At the Boltzmann equation in r2SCAN+rVV10 level, monoclinic Ge2TeS2 (No. 9) shows a wave-like tunneling fraction of the lattice thermal conductivity at room temperature from the Boltzmann transport equation with r2SCAN of 13.36 %, an anisotropy factor κ_lat(max)/κ_lat(min) at room temperature from the BTE with the r2SCAN meta-GGA of 1.33, a 300 K lattice thermal conductivity (LTC) in the lowest-κ direction from r2SCAN Boltzmann transport calculations of 0.60 W m⁻¹ K⁻¹, an average frequency-normalised phonon linewidth at room temperature (Boltzmann transport, r2SCAN) of 3.00 % and a directionally averaged lattice thermal conductivity κ_L at room temperature from the r2SCAN phonon BTE of 0.73 W m⁻¹ K⁻¹. At the r2SCAN meta-GGA level, monoclinic Nb4TiBa3O15 (No. 7) shows a D_calc of 5.57 g/cm3, a formation energy with respect to competing phases of 14 meV/atom and an E_coh of 6.61 eV atom⁻¹. At the r2SCAN+U, with HSE06's ε∞ level, alpha-NiMoO4 (C2/m) shows an ω_max(Γ) with LO–TO splitting of 1024 1/cm and a refractive index for light polarised along the slowest principal axis of 2.15. At the HSE06 hybrid DFT level, tetragonal CdTl2GeTe4 (No. 121) shows a min[E_CB2(k) − E_CB1(k)] for k near the CBM (HSE06, up to 5 eV) of 0.67 eV. At the r2SCAN meta-GGA level, the (10-13) surface of Ti3NbMn3 (P-6m2) shows a surface formation energy of 2.21 J/m2. According to r2SCAN meta-GGA, TlHf2C MAX phase has a D_calc of 13.43 g/cm3, a formation energy with respect to competing phases of -44 meV/atom, an E_coh of 6.37 eV atom⁻¹ and an electronic DOS g(E_F) of 0.23 per eV per atom. In the lab, it shows a density of 13.65 g/cm³ (M2AX (211 MAX phase), theoretical density from lattice parameters). According to Boltzmann equation in r2SCAN, NaAl5Ti2O12 (Pbam) has a wave-like tunneling fraction of the lattice thermal conductivity at room temperature from the Boltzmann transport equation with r2SCAN of 10.00 %, an anisotropy factor κ_lat(max)/κ_lat(min) at room temperature from the BTE with the r2SCAN meta-GGA of 4.12, a 300 K lattice thermal conductivity (LTC) in the lowest-κ direction from r2SCAN Boltzmann transport calculations of 4.13 W m⁻¹ K⁻¹, a r2SCAN average phonon linewidth-to-frequency ratio at room temperature of 1.7 % and a r2SCAN direction-averaged lattice thermal conductivity κ_L at room temperature of 8.59 W m⁻¹ K⁻¹. According to r2SCAN meta-GGA, the (201) surface of BeAl2O4 (Pnma) has a surface formation energy of 2.04 J/m2. According to r2SCAN+rVV10, orthorhombic RhScP (No. 62) has a rigidity modulus of 97 GPa and a Young's modulus of elasticity of 247 GPa. At the r2SCAN meta-GGA level, the (30-31) surface of TbNi2Ir3 (P6/mmm) (no spin) shows a WF of 4.46 eV. According to r2SCAN meta-GGA, rhombohedral Zr2MgN (No. 166) has a D_calc of 5.08 g/cm3, a formation energy with respect to competing phases of 62 meV/atom, an E_coh of 5.44 eV atom⁻¹ and an electronic DOS g(E_F) of 0.67 per eV per atom. At the r2SCAN meta-GGA level, Cu2InGaTeS3 (P1) shows a D_calc of 5.07 g/cm3, a formation energy with respect to competing phases of 50 meV/atom and an E_coh of 3.57 eV atom⁻¹. According to r2SCAN+rVV10, the orthorhombic Cu2SiTe2Se (021) surface (No. 36) (remark: may be polar) has a surface formation energy of 0.46 J/m2. According to HSE06 hybrid DFT, monoclinic Nd6C3F2 (No. 12) has a mean atomic volume of 20.5 Å³/atom. According to derived from AMSET without the carriers' screening of phonons (r2SCAN's bands fitted to HSE06's, with spin-orbit coupling), and from the phonons' Boltzmann equation (r2SCAN+rVV10), orthorhombic ordered MgTe0.75Se0.25 (No. 25) (temperature: 300) has a maximum p-type thermoelectric figure of merit at 600 K (κ_L scaled from 300 K) of 0.056. At the r2SCAN meta-GGA level, cubic Zn2AgCu (No. 225) shows a r2SCAN square-wire resistivity ρ (w = 8 nm, T = 300 K) of 16.1 μΩ cm. According to r2SCAN+rVV10, orthorhombic Y2SrSe4 (No. 62) has a K_0 of 56 GPa. At the the Bethe-Salpeter equation (on r2SCAN's bands) level, orthorhombic RbOH·H2O (No. 36) shows a BSE binding energy of the lowest singlet exciton of 1.270 eV, an E(S_1) − E(T_1) of 329.1 meV, a f_osc (first bright exciton, optimal polarization) of 6.5 per nm³, a total oscillator strength f_tot of the first bright exciton of 2.18 per nm³, an energy spacing from the lowest singlet exciton (S_1) to the first nondark one of 0.000 meV and an energy offset ΔE of the lowest optically bright exciton from the lowest singlet state of 225 meV. At the r2SCAN meta-GGA level, Pd5AgP (P4/mmm) shows a K_0 of 165 GPa. According to r2SCAN meta-GGA, La2InTe (Cmcm) has a mean atomic volume of 33.8 Å³/atom. At the r2SCAN meta-GGA level, monoclinic Mo2FeBi3O12 (No. 15) shows a maximum magnetic moment on an individual atom of 3.74 μ_B, a spontaneous magnetization of 0.00 T and a FM stabilisation energy against the most favourable competing order of -6 meV per magnetic atom. At the HSE06 hybrid DFT level, monoclinic Mn4CaO8 (No. 14) shows a mean atomic volume of 10.9 Å³/atom. At the r2SCANh level, double perovskite CaSr2TeO6 shows a ΔE_f of -2.62 eV atom⁻¹. According to r2SCAN, with independent particles, tetragonal Hg3CuSe4 (No. 121) (gap: HSE06) has a thickness for OD 3 at 193 nm of 80 nm, a thin-film refractive index (n) at λ = 193 nm of 1.95 and a k (film, λ = 193 nm) of 1.33.